Sc3PN (space group Pnma), (201) surface | DFT-r2SCAN | specific surface energy: 1.35 J/m^2
scandium bismuth selenide (Sc<sub>2</sub>BiSe) (space group R-3m, #166), (10-14) surface plane | r²SCAN+rVV10 | specific surface energy: 0.62 J/m^2
(010)-oriented Al<sub>10</sub>Ge<sub>2</sub>O<sub>19</sub> surface (space group Cmc2<sub>1</sub>, #36) | DFT-r2SCAN (remark: perhaps lowered by a distortion) | specific surface energy: 1.46 J/m^2
MgSb2(PO4)2(OH)2 (space group P1), (10-1) surface | DFT-r2SCAN | specific surface energy: 0.44 J/m^2
neodymium gallium telluride (NdGaTe<sub>2</sub>) (space group P2<sub>1</sub>/m, #11), (011) surface plane | r²SCAN+rVV10 | specific surface energy: 0.58 J/m^2
Y3Rh2In3 (space group P-62m), (20-21) surface | DFT-r2SCAN | specific surface energy: 1.12 J/m^2
gadolinium copper oxide (Gd<sub>3</sub>CuO<sub>6</sub>) (space group Cmc2<sub>1</sub>, #36), (221) surface plane | r²SCAN+U (remark: may be polar) | specific surface energy: 0.94 J/m^2
barium magnesium tantalum oxide (Ba<sub>4</sub>MgTa<sub>10</sub>O<sub>30</sub>) (space group Imm2, #44), (001) surface plane | DFT-r2SCAN | specific surface energy: 1.11 J/m^2
ruthenium dioxide (RuO<sub>2</sub>) (space group Pa-3, #205), (211) surface plane | DFT-r2SCAN | specific surface energy: 1.74 J/m^2
CaSc2Rh4Ge3 (space group P-4m2), (113) surface | DFT-r2SCAN (remark: perhaps lowered by a distortion) | specific surface energy: 0.71 J/m^2
yttrium aluminum nitride (YAlN<sub>2</sub>) (space group Pna2<sub>1</sub>, #33), (120) surface plane | DFT-r2SCAN | specific surface energy: 1.63 J/m^2
yttrium tin selenide (Y<sub>3</sub>SnSe<sub>2</sub>) (space group C2/m, #12), (131) surface plane | DFT-r2SCAN | specific surface energy: 0.58 J/m^2
V5Si3 (space group I4/mcm), (101) surface | DFT-PBEsol | specific surface energy: 2.61 J/m^2
barium calcium oxide (Ba<sub>2</sub>CaO<sub>3</sub>) (space group P-3m1, #164), (10-13) surface plane | DFT-r2SCAN | specific surface energy: 0.57 J/m^2
(111)-oriented intermetallic Mg<sub>5</sub>Pd<sub>3</sub> surface (space group I4/mcm, #140) | r²SCAN+rVV10 | specific surface energy: 1.20 J/m^2
(110)-oriented orthorhombic zinc germanium nitride surface | r²SCAN+rVV10 | specific surface energy: 2.04 J/m^2
Ga7Ti(BF4)8 (space group P1), (001) surface | DFT-r2SCAN (remark: perhaps lowered by a distortion) | specific surface energy: 0.11 J/m^2
gold antimonide (AuSb) (space group Fm-3m, #225), (110) surface plane | r²SCAN+rVV10 | specific surface energy: 0.85 J/m^2
(10-12)-oriented Ti<sub>2</sub>GeN surface (space group P6<sub>3</sub>/mmc, #194) | DFT-r2SCAN | specific surface energy: 1.84 J/m^2
Mg4NiPb (space group P4/nbm), (001) surface, no spin | DFT-r2SCAN | specific surface energy: 0.55 J/m^2
AgMgF3 (space group R-3c), (11-20) surface | DFT-r2SCAN | specific surface energy: 0.72 J/m^2
(211)-oriented γ-brass Cu<sub>5</sub>Zn<sub>8</sub> surface | DFT-r2SCAN | specific surface energy: 1.49 J/m^2
(110)-oriented intermetallic Rh<sub>2</sub>CdGa surface (space group P4/mmm, #123) | DFT-r2SCAN | specific surface energy: 1.62 J/m^2
zirconium gallium silicide (Zr<sub>2</sub>GaSi) (space group Amm2, #38), (111) surface plane | DFT-r2SCAN | specific surface energy: 1.72 J/m^2